## monoclinic Ca2PuRu2 (C2/c)
r2SCAN results
V/N: 23 Å^3/atom